Q: What does HSE06 + one-dimensional multiphonon theory give for W_In–F_i in InGaZnO4 (P2/m, no. 10) (with an ordered cation distribution, In sublattice site surrounded by 6 O at 2.19 Å on average, net spin moment 0 μB when the charge is +2 and 1 μB when it is +1, in a metastable geometry when it is +1) (remark: such values missed their lab check badly, and real capture can be far faster)?
A: The direct MPE electron capture cross section at 300 K (initial charge +2) is 4e-14 cm², the direct MPE electron capture cross section at 450 K (initial charge +2) is 3.1e-14 cm², the direct multiphonon rate coefficient for electron capture at T = 300 K into the defect with initial charge q = +2 is 9.3e-07 cm³/s, the Ea of the electron capture cross section around 300 K, defect initially in charge state +2 is -0.01 eV, the hole capture cross-section σp at 300 K via direct multiphonon emission, defect charge q = +1 before capture is 1.2e-24 cm² and the hole capture cross-section σp at 450 K via direct multiphonon emission, defect charge q = +1 before capture is 3.2e-23 cm².

Q: What does r2SCAN + one-dimensional multiphonon theory with HSE06 coupling give for the Al_B defect in h-BN (P63/mmc, no. 194) (spin state with total moment 0 μB for defect charge 0 and 1 μB for defect charge -1) (remark: one charge is never the lowest (negative U); one vibration describes it poorly; from an extrapolated curve; such values missed their lab check badly, and real capture can be far faster)?
A: The direct MPE electron capture cross section at 300 K (initial charge 0) is 2.8e-19 cm².